## Sr₂PtIn₆ (space group P3̄m1)
r²SCAN+SOC results
remark: doubtful
DOS near E_F (about ±0.2 eV): 0.553 states/eV per atom

## In₅P₂Sb₃ (space group Immm), (010) facet, film thickness 8.7 Å
LDA results
DOS near E_F (about ±0.2 eV): 0.658 states/eV per atom

## Bi2SbTe (space group R-3m), (10-10) surface, 6.6 Å film
r2SCAN results
DOS near E_F (about ±0.2 eV): 0.540 states/eV per atom

## Hf₄InC₂As (space group P6̄m2), (112̄0) facet, film thickness 6.7 Å
HSE06 results
DOS near E_F (about ±0.2 eV): 0.446 states/eV per atom

## PdNi₄ (space group I4/m), (110) facet, film thickness 8.0 Å
r2SCAN results
DOS near E_F (about ±0.2 eV): 1.148 states/eV per atom
electron spin polarization in an energy window around E_F: -72.08 %
largest atomic spin magnetic moment: 1.045 μ_B

## Mg₂NbPd₃ (space group P4/mmm), (101) facet, film thickness 11.3 Å
PBEsol results
DOS near E_F (about ±0.2 eV): 0.586 states/eV per atom

## Ti₂MoAl (space group P4/mmm), (110) facet, film thickness 9.1 Å
HSE06 results
DOS near E_F (about ±0.2 eV): 0.695 states/eV per atom

## Rh₃Al (space group I4/mmm), (100) facet, film thickness 5.7 Å
LDA results
DOS near E_F (about ±0.2 eV): 1.201 states/eV per atom

## YAgAl₄Ge₂ (space group R3̄m)
HSE06 results
DOS near E_F (about ±0.2 eV): 0.162 states/eV per atom

## Sc₂TeSe (space group P6̄m2), (112̄0) facet, film thickness 9.7 Å
v2-sregTM results
DOS near E_F (about ±0.2 eV): 0.788 states/eV per atom

## Ag₈In (space group I4/mmm)
mBEEF results
DOS near E_F (about ±0.2 eV): 0.262 states/eV per atom

## BiTeSe₄ (space group P1̄), 2D sheet, thickness of 3 layers
rVV10 results
DOS near E_F (about ±0.2 eV): 0.584 states/eV per atom

## TaSn2S4Se2 (space group Cm)
HSE06+D3(BJ) results
DOS near E_F (about ±0.2 eV): 0.163 states/eV per atom

## IrCoAl₂, (110)-oriented film, with a thickness of about 10 Å
vdW-DF2 results
DOS near E_F (about ±0.2 eV): 0.460 states/eV per atom
largest atomic spin magnetic moment: 0.000 μ_B

## ZrRhCuIn (space group F4̄3m)
r²SCAN+D3(BJ) results
DOS near E_F (about ±0.2 eV): 0.664 states/eV per atom
avg. Fermi velocity v_F: 3.788 10⁵ m/s

## double perovskite Y₂CoMnO₆, (010) facet, film thickness 11.1 Å
PBEsol results
DOS near E_F (about ±0.2 eV): 0.291 states/eV per atom
electron spin polarization in an energy window around E_F: -20.43 %
largest atomic spin magnetic moment: 2.949 μ_B

## Ni₄Cu₃Al (space group I4/mmm), (100) facet, film thickness 5.4 Å
HSE12s results
DOS near E_F (about ±0.2 eV): 0.409 states/eV per atom

## Sc₆SiSe₅, (010)-oriented film, roughly 12 Å in thickness, corresponding to a {110} face of the cubic parent
r2SCAN results
DOS near E_F (about ±0.2 eV): 0.578 states/eV per atom

## CoCuSnBi (space group P3m1)
HSE12 results
DOS near E_F (about ±0.2 eV): 0.368 states/eV per atom
avg. Fermi velocity v_F: 7.264 10⁵ m/s

## NbRu₃Co₂Al₄ (space group P4mm), (110) facet, film thickness 4.2 Å
r2SCAN results
DOS near E_F (about ±0.2 eV): 0.702 states/eV per atom
electron spin polarization in an energy window around E_F: -12.99 %
largest atomic spin magnetic moment: 1.833 μ_B

## Zr₈C₃N₂ (space group C2/m), (110) facet, film thickness 16.7 Å
r2SCAN results
DOS near E_F (about ±0.2 eV): 0.561 states/eV per atom

## TbNi₂Ge₂ (space group I4/mmm)
PBEsol results
DOS near E_F (about ±0.2 eV): 1.895 states/eV per atom
electron spin polarization in an energy window around E_F: -66.42 %
largest atomic spin magnetic moment: 5.912 μ_B

## WTiSi2 (space group Pmn21)
rev-vdW-DF2 results
DOS near E_F (about ±0.2 eV): 0.475 states/eV per atom

## TaFeB₄ (space group P6/mmm), (112̄0) facet, film thickness 4.6 Å
PBEsol results
DOS near E_F (about ±0.2 eV): 0.443 states/eV per atom
electron spin polarization in an energy window around E_F: -8.12 %
largest atomic spin magnetic moment: 1.096 μ_B